Calculated properties

Calculations on La2CuSiN4 [P1] with DFT (r2SCAN) yield a net magnetization of 0.01 μ_B/atom. Calculations on FeSc<sub>2</sub>TiO<sub>5</sub>N [P-6m2, hexagonal] with r²SCAN+U yield a net magnetization of 0.00 μ_B/atom. With hybrid DFT (HSE06), we obtain for Li<sub>5</sub>MgSbTe<sub>2</sub> [P3m1, trigonal] a calculated minimum direct energy gap of 2.92 eV and a calculated band gap with SOC of 1.88 eV. Calculations on MgTi<sub>3</sub>O<sub>4</sub> [Pm-3m, cubic] with r²SCAN+U yield a magnetisation μ₀M with spins free to rotate of 0.00 T and a m<sub>net</sub> per magnetic atom (spins free to rotate) of 0.00 Bohr magnetons. With DFT (r2SCAN), we obtain for CsMn<sub>2</sub>P<sub>2</sub> [I4/mmm, tetragonal] a rigidity modulus of 23 GPa and an E of 56 GPa. With DFT (r2SCAN), we obtain for a (101)-oriented surface of NbFeGe [Pnma, orthorhombic] a specific surface energy of 2.28 J/m^2. Calculations on MoCu<sub>6</sub> [P6/mcc, hexagonal] with DFT (r2SCAN) yield an E<sub>f</sub> of 0.17 eV per atom. Calculations on Ag<sub>5</sub>(BF<sub>4</sub>)<sub>2</sub>F<sub>4</sub> [P-1, triclinic] with DFT (r2SCAN) yield an E<sub>f</sub> of -2.03 eV per atom.